Calculated properties

HSEsol gives the (001) surface of EuO (space group Fm-3m) (5.1 Å film) a maximum atom-resolved spin moment of 6.712 μ_B. DFT-PBE gives an isolated sheet of MnPbCl₂I₂ (space group P2/m, No. 10) (2-layer slab) a maximum atom-resolved spin moment of 4.378 μ_B.